DFT results

| Compound | Case | Method | Remark | Quadrupole coupling C_Q of ⁷¹Ga [MHz] |
|---|---|---|---|---|
| amorphous InGaZnO4 with a low mass density of 4.75 g cm⁻³ | Ga atom (bonded to 4 O; 3.87 Å from the defect) at interstitial H (charge -1; as H on metal; nearest metals Ga at 1.7 Å, Zn at 1.7 Å, Zn at 3.4 Å, In at 3.6 Å and Zn at 3.6 Å) | HSE06 on r2SCAN geometries | such values missed their lab check; a learned potential made the glass; usually not the lowest form at this charge | 29.6 |